DFT results

crystal; case; method; remark; result
elemental silicon; nearest-neighbor Zn_Si–Fe_i pair, charge -1, spin 3/2, about C3v symmetry, nucleus: Si with 4 Si at 2.34 to 2.36 Å, 4.8 Å from the atom with the most spin, mean of 3 alike; hybrid DFT (HSE06); -; "Voronoi spin population of the atom 0.004 electrons; local s-channel spin population (PAW-sphere projection) -0.001 electrons; PAW-sphere p spin population of the atom 0.002 electrons"
4H-carborundum; nearest-neighbor Mg_Si–V_Si pair, 4H polytype, charge +1, spin 3/2, on the quasi-cubic site of Si and the quasi-cubic site of Si, about C1 symmetry, nucleus: Si with 4 C at 1.85 to 1.90 Å, 1.85 Å from the atom with the most spin; hybrid DFT (HSE06); "a state with opposed spins is lower; the ground state is unsure"; "Voronoi spin population of the atom 0.015 electrons; local s-channel spin population (PAW-sphere projection) -0.006 electrons; PAW-sphere p spin population of the atom -0.014 electrons; d-projected spin magnetization within the atom's PAW sphere 0.021 electrons"
monoclinic hafnium(IV) oxide; nearest-neighbor Si_Hf–V_O pair, charge +1, spin 1/2, on the O site with 3 Hf at a mean 2.08 Å, about C1 symmetry, nucleus: Hf with 6 O at 2.02 to 2.24 Å, with the most spin; DD-PBE0 on HSE06 geometries; this charge is never the stable one; Voronoi spin population of the atom 0.317 electrons